Calculated properties

crystal  symmetry  functional  shear modulus of elasticity [GPa]  Young's modulus E [GPa]  transverse contraction ratio  theoretical density [g/cc]  bulk modulus B [GPa]  universal elastic anisotropy (AU)
LaCu3Al2  Cmmm  r2SCAN meta-GGA  55.2  140  0.27  6.30  102  0.21
tetragonal Mg4RhCu  P4/mmm  r2SCAN meta-GGA  46.4  113  0.22  4.26  64.0  1.1